Calculated properties

Formula, Space group, Theory, Shear modulus (VRH average) [GPa], E_VRH [GPa], C11 [GPa], C12 [GPa], C13 [GPa], C33 [GPa]
F6 Pb1 Sr1, "R-3, no. 148", SevenNet-l3i5 (machine-learned potential), 7.59, 20.84, 39.68, 27.08, 8.42, 83.02